DFT results

crystal; space group; system; theory; remark; result; measured
sodium terbium cadmium telluride NaTbCdTe3; Cmcm; -; r²SCAN+rVV10; -; "mass density 5.96 g/cm3; energy above the convex hull of competing phases 72 meV per atom"; -
Bi11Sc12AsO48; C2; -; r²SCANh; -; V/N 12.3 Å^3/atom; -
GdHCl2; P21/m; -; r²SCAN+rVV10; -; ΔHf -1.98 eV/atom; -
CuIn2PSe2; I-4m2; -; DFT-r2SCAN; -; "mass density 5.35 g/cm3; energy above the convex hull of competing phases 7 meV per atom; cohesive energy of the solid 3.35 eV/atom"; -
Mg2Ga2SeS4; P-3m1; indium dopant on a magnesium site (In_{Mg}); a hydrogen-like model (on r²SCAN+rVV10's band mass); a hydrogen-like estimate; "HSE06 donor ionization energy 0.03 eV; HSE06 trap depth of the deepest defect level, relative to the nearest band edge 0.03 eV"; -
Cs3AuSn4 intermetallic; Pmmn; -; DFT-r2SCAN; -; V/N 43.9 Å^3/atom; -
Co47Ga16Sn intermetallic; Fmm2; -; DFT-r2SCAN; -; "rigidity modulus 85 GPa; Young's modulus (Y) 221 GPa"; -
double perovskite Ca2ZnWO6; -; -; DFT-r2SCAN; -; V/N 11.6 Å^3/atom; -
Hg2CdSe3; Cc; -; r²SCAN+rVV10; -; "mass density 7.21 g/cm3; energy above the convex hull of competing phases 20 meV per atom; cohesive energy of the solid 2.19 eV/atom"; -
Y3NiTe; C2/m; -; DFT-r2SCAN; -; B0 58 GPa; -
potassium tin oxide KSnO2; P-1; -; r²SCAN+rVV10; -; V/N 17.0 Å^3/atom; -
CdRh2O4; Fd-3m; -; a learned potential, on slabs that it relaxed and DFT didn't; -; "weighted surface energy ⟨γ⟩ from the Wulff construction (slabs optimised with an ML potential, not with DFT) 2.08 J/m^2; Wulff area fraction of the main facet family from slabs relaxed with a machine-learning potential but not with DFT 33 %; equilibrium morphology flatness from MLFF-optimised slabs without DFT re-optimisation 1; elongation of the Wulff construction from slabs optimized with a machine learning interatomic potential but not with DFT 1; Wulff particle sphericity Ψ (surface slabs relaxed by a machine-learning force field, not DFT) 0.97"; -
Ag2Al2SeS3; C2; temperature: 300, carriers: holes, doping: 19; DFT-r2SCAN; -; "AMSET-calculated p-type mobility at 300 K along the axis with the second-highest mobility 7 cm² V⁻¹ s⁻¹; fraction of hole scattering due to polar phonons in the pure crystal at 300 K 86 %; intrinsic hole–polar-phonon scattering rate at 300 K 116.1 per ps; AMSET-calculated mobility at 300 K for a hole concentration of 10¹⁹ cm⁻³ 6 cm² V⁻¹ s⁻¹; AMSET-predicted p-type electrical conductivity at a carrier density of 10¹⁹ cm⁻³ and T = 300 K 9 S/cm; doping-optimised p-type AMSET power factor along the most favourable axis at 300 K 26.4 μW/(cm K²)"; -
Ti2TaGe2; P4/mbm; -; DFT-r2SCAN; -; ΔHf -0.65 eV/atom; -
protactinium titanium nitride Pa15TiN16; Im-3m; -; DFT-r2SCAN; -; V/N 14.8 Å^3/atom; -
Fe2Rh5Ge; Pbam; -; DFT-r2SCAN; -; "largest atom-resolved magnetic moment 3.44 μB; saturation magnetic polarisation Js 1.07 T; absolute DOS spin polarization at EF 5 %; energy of the lowest non-ferromagnetic order relative to the ferromagnetic state 71 meV per magnetic atom"; -
niobium oxide NbO2; P21/c; -; DFT-HSE06; -; "calculated minimum direct band gap 1.67 eV; bandgap calculated with spin–orbit coupling (SOC) 1.22 eV; mass density 5.95 g/cm3; energy above the convex hull of competing phases -11 meV per atom"; NbO2 (I41/a): band gap = 0.88 eV, density = 5.9 g/cm³ (X-ray)
ErCuW2O8; P2/c; -; DFT-r2SCAN; -; "rigidity modulus 39 GPa; Young's modulus (Y) 104 GPa"; -
Li2BaAs; Pmmn; (100) surface; r²SCAN+rVV10; -; surface energy γ 0.58 J/m^2; -
LiInTeSe; Cc; -; r²SCAN+rVV10; -; B0 31 GPa; -
scandium gallium oxide Sc6Ga2O; P21/c; -; DFT-r2SCAN; -; "mass density 4.12 g/cm3; energy above the convex hull of competing phases 56 meV per atom; cohesive energy of the solid 4.67 eV/atom; total DOS at the Fermi energy 0.65 per eV per atom"; -
Pb23GeO24; Amm2; (102) surface; r²SCAN+rVV10; -; surface energy γ 0.37 J/m^2; -
Sc2Mg2Ni intermetallic; I4/mmm; -; r²SCAN+rVV10; -; V/N 19.9 Å^3/atom; -
calcium hafnium arsenide CaHfAs2; R-3m; (10-14) surface; the study of adsorption in HSE06+D4 (starting from r²SCAN's structures); -; "HSE06-D4 Ead of H 0.58 eV; HSE06-D4 Ead of S -0.63 eV; difference in adsorption energies ΔE_ads(H) − ΔE_ads(S) from D4-corrected HSE06 1.20 eV"; -
YTiSbO6; P312; -; DFT-r2SCAN; -; "mass density 5.23 g/cm3; energy above the convex hull of competing phases 19 meV per atom; cohesive energy of the solid 5.97 eV/atom"; -
Ca2SiO4; Imma; -; r²SCAN+rVV10; -; magnetic moment 0.00 Bohr magnetons per atom; -
lanthanum gallium telluride LaGaTe2; Pmc21; -; DFT-r2SCAN; -; V/N 31.8 Å^3/atom; -
Bi2TeSe2; R3m; neutral vacant selenium site (Va_{Se}), under selenium-rich conditions; r²SCAN+rVV10; -; E_f 2.00 eV; -
Ni5IrIn3Pb3 intermetallic; Pmm2; -; DFT-r2SCAN; -; magnetic moment 0.00 Bohr magnetons per atom; -
silver zinc gallium sulfide AgZnGaS3; C2221; -; DFT-r2SCAN; -; ΔHf -0.73 eV/atom; -
Ca3Ni4Ga4 intermetallic; I-43m; temperature: 1400; PET-MAD, by classical dynamics at 300 K; -; αL(300 K) from MD with a universal MLIP 14.3 ppm/K; -
scandium cobalt arsenide Sc4CoAs; P4/mcc; -; DFT-r2SCAN; -; "surface energy weighted by Wulff facet area fractions 1.16 J/m^2; flatness of the Wulff polyhedron 1; elongation of the equilibrium crystal shape 1.18; sphericity of the Wulff shape 0.96; E_f of a 5 nm nanoparticle -0.366 eV/atom"; -